We ran DFT-r2SCAN on a Zn atom (bonded to 5 O; 2.27 Å from the defect) at interstitial H (charge +1; as a hydroxyl; nearest metals Zn at 2.3 Å, In at 2.7 Å, In at 2.7 Å, In at 2.8 Å and Zn at 3.0 Å) in non-crystalline InGaZnO4 formed by cooling at 3 kelvin per picosecond (remark: not checked against measurements; a learned potential made the glass; without the cell's charged background, about 0.2 eV higher per unit of positive charge; with the core hole its sign may differ) and found that its initial-state Zn 1s core-level shift (CLS) from the mean Zn binding energy in the defect-free film is -0.01 eV and its Zn 1s binding energy shift in the initial-state approximation, relative to the same atom without the defect is 0.21 eV.